Computed values

| Formula | Symmetry | Case | Functional | Result | lab value |
|---|---|---|---|---|---|
| La2Ir3CuGa4 | P-4m2 | +2% (110) biaxial strain | r²SCAN+SOC | density of states within about 0.2 eV of the Fermi energy 0.660 states/eV per atom | - |
| B2 RuGa | Pm-3m | +0.75% biaxial strain in the (001) plane | optB88-vdW | density of states within about 0.2 eV of the Fermi energy 0.965 states/eV per atom; ⟨v_F⟩ 4.570 10⁵ m/s; strain energy per atom 1.412 meV/atom; mean in-plane stress σ_∥ (positive = tensile) 2.018 GPa | - |
| Pt3Ni4Cu | I4/mmm | - | rVV10 | density of states within about 0.2 eV of the Fermi energy 1.539 states/eV per atom; degree of spin polarisation around E_F -58.59 %; shear modulus (VRH average) 75.86 GPa; Young's modulus (Voigt–Reuss–Hill average) 201.4 GPa; C11 272.9 GPa; C12 160.6 GPa | - |
| HgCoS2 | P63/mmc | same cell size and shape as AuCoS2 | LDA | density of states within about 0.2 eV of the Fermi energy 0.470 states/eV per atom | - |
| ScTiP2 | R-3m | same cell size and shape as ScHfP2 | LDA | density of states within about 0.2 eV of the Fermi energy 0.547 states/eV per atom; ⟨v_F⟩ 4.071 10⁵ m/s | - |
| LuPd3B | Pm-3m | - | EV93 | density of states within about 0.2 eV of the Fermi energy 0.565 states/eV per atom | - |
| Cu2Sb-type MnAlGe | P4/nmm | +1% strain along the [100] axis, no transverse cell relaxation | optB88-vdW | density of states within about 0.2 eV of the Fermi energy 0.556 states/eV per atom; degree of spin polarisation around E_F -54.05 %; highest spin magnetic moment among all atomic sites 1.738 μB | unstrained MnAlGe (Cu2Sb type, P4/nmm): ordered moment 1.7 μB (for Mn, M(I) site) |
| LaLuAsBi | R3m | - | PBEsol | density of states within about 0.2 eV of the Fermi energy 0.190 states/eV per atom; ⟨v_F⟩ 5.859 10⁵ m/s | - |
| Fe2Hf3Si4 | C2/m | - | r2SCAN | density of states within about 0.2 eV of the Fermi energy 0.434 states/eV per atom | - |
| VCrB2 | Amm2 | on the lattice of TiVB2 | r2SCAN | density of states within about 0.2 eV of the Fermi energy 0.600 states/eV per atom; ⟨v_F⟩ 3.150 10⁵ m/s | - |
| YHfN2 | R-3m | - | r2SCAN | density of states within about 0.2 eV of the Fermi energy 0.213 states/eV per atom; ⟨v_F⟩ 9.133 10⁵ m/s | - |
| Sc5Cu4Al | P4/mmm | - | HSE06 | density of states within about 0.2 eV of the Fermi energy 0.535 states/eV per atom | - |